Simulation summary

## low-density amorphous InGaZnO4 (4.75 g/cm³), O atom (bonded to 1 In, 1 Ga and 1 Zn; 2.27 Å from the defect) at an O vacancy holding one H (charge -1; as H on metal; the missing O was bonded to 1 In, 1 Ga and 2 Zn; nearest metals Zn at 1.7 Å, Ga at 2.0 Å, Zn at 2.3 Å, In at 2.5 Å and Zn at 3.2 Å)
r²SCAN results
remark: such values missed their lab check; a learned potential made the glass; it may ionize in a larger cell; metals trap two of the electrons, and in HSE06 such forms are almost never as stable as charge +1
electric quadrupole coupling constant C_Q of the O-17 nucleus: 4.98 MHz
quadrupolar asymmetry: 0.65